Computed values

Ra2Cu2US5 (C2/m) was studied in HSE06, where its calculated E_gap equals 1.85 eV.
Within r2SCAN, Pd9SnBi2 (P4/mmm) is found to have an unscreened Drude plasma energy of 3.64 eV, a minimum principal-axis bare plasma energy ħω_p,min of 3.17 eV, a first (lowest) plasmon energy of 20.52 eV, a negative of the ratio of the real to the imaginary part of the permittivity at 633 nm of 0.25, a solar energy absorption of an opaque layer of 38 % and a VLT (10 nm film) of 15 %.